- Cu2CdSnS2Se2 [C2], +0.75% biaxial strain in the (001) plane: HSE06 theoretical smallest direct gap 0.923 eV, energy relative to the unstrained cell 0.683 meV/atom, mean in-plane stress, positive in tension 0.625 GPa
- alpha-PbO2-type titanium dioxide, +2.4% uniaxial strain along [010]: GGA-PBEsol theoretical smallest direct gap 2.665 eV; vs experiment: unstrained TiO2 (anatase, I41/amd): smallest direct gap = 3.5 eV
- CuGaS2 [P63/mmc]: r²SCAN theoretical smallest direct gap 0.900 eV; vs experiment: CuGaS2 (chalcopyrite, I-42d): band gap = 2.4 eV (direct)
- Be1 Te3 Zn2 [#36]: HSE06 theoretical smallest direct gap 2.680 eV
- β-aluminum titanate, -2.4% uniaxial strain along [010]: HSE06 theoretical smallest direct gap 4.999 eV
- rhombohedral lanthanum gallate [#167], +3.6% biaxial strain in the (0001) plane, other dimensions held: GGA-PBEsol theoretical smallest direct gap 2.920 eV; vs experiment: unstrained LaGaO3 (orthorhombic perovskite, Pnma): band gap = 4.4 eV
- K2 O8 Pb1 Se2 [#166], -1.6% biaxial strain in the (11-20) plane: GGA-PBEsol theoretical smallest direct gap 3.920 eV
- Ag4ZrTe3S [Cm]: HSE06 theoretical smallest direct gap 2.473 eV
- Rb2AuH [R-3m], on the lattice of Cs2AuH: r²SCAN theoretical smallest direct gap 2.535 eV
- BeCdSi2As4 [I-4], -2.25% uniaxial strain along [001], other dimensions held: GGA-PBEsol theoretical smallest direct gap 1.150 eV
- B1 Ba1 Cu1 Se3 [#12], at 6 GPa: DD-RSH-CAM theoretical smallest direct gap 1.669 eV
- chalcopyrite zinc silicon arsenide: WC theoretical smallest direct gap 1.047 eV; vs experiment: smallest direct gap = 2.13 eV (chalcopyrite, 300 K, A transition, pseudodirect material)
- B2 Ga1 In1 N4 [#38], +1.2% uniaxial strain along [010]: r²SCAN+D3(BJ)-ATM theoretical smallest direct gap 2.216 eV
- Ag2 Cs1 I3 [#71]: GGA-PBEsol theoretical smallest direct gap 1.992 eV
- Cd1 Fr2 Te2 [#72], on the lattice of Fr2ZnTe2: r²SCAN theoretical smallest direct gap 2.359 eV
- O4 Zn2 Zr1 [#227]: RS-DDH theoretical smallest direct gap 5.184 eV
- As1 B2 Sb1 [#160], -3% uniaxial strain along [1-100]: r²SCAN theoretical smallest direct gap 1.547 eV
- F6 Ir1 Na1 Tl2 [#225]: HSE06 theoretical smallest direct gap 3.600 eV
- LiSr2CuO4 [P4/mmm]: HSE03+SOC theoretical smallest direct gap 2.274 eV, hole mass (harmonic mean over directions) 1.012 m_e, shear modulus (Hill average) 53.53 GPa, Young's modulus (Hill average) 136.3 GPa, elastic constant C11 255.2 GPa, elastic constant C12 30.10 GPa
- As2 Ba1 Ca1 Sr1 [#36]: r²SCAN theoretical smallest direct gap 1.558 eV
- As1 B2 N1 [#115], at 7.5 GPa: SCAN (remark: doubtful: the gap is so narrow that the bands may be crossed or inverted) theoretical smallest direct gap 0.077 eV
- magnesium acetylide (MgC$_2$) [#136], +0.8% biaxial strain in the (110) plane: r²SCAN theoretical smallest direct gap 3.310 eV
- As1 Ga1 In3 P3 [#8], on the lattice of In3GaP3Sb: HSE06 theoretical smallest direct gap 0.798 eV
- zinc oxide (ZnO) [#216]: HSE12 theoretical smallest direct gap 2.875 eV; vs experiment: band gap = 3.27 eV (zinc blende)